DFT results

Formula & Space group & System & Method & Formation energy [eV] \\
\hline
SnPt$_3$S$_2$Se$_6$ & - & neutral Se vacancy (site 6 of 6) in a sheet, 36-atom cell, from the pure elements & r2SCAN & 2.2 \\
Y8S7 & I4/mmm & neutral Y vacancy (site 1 of 3), 30-atom cell, S-rich & SevenNet-l3i5 (machine-learned potential) & -1.9 \\